DFT (PBEsol) gives the point defect Pd<sub>Ir</sub> in TaIrSi (space group Pnma, #62) (1/8 substitution) an a-axis lattice constant of 6.374 angstrom, a lattice parameter b of 3.770 angstrom, a c lattice constant of 7.284 angstrom, a ⟨d<sub>NN</sub>⟩ (dopant site, 4-fold coordination) of 2.425 angstrom and a lattice volume change on a per-atom basis of 0.114 %.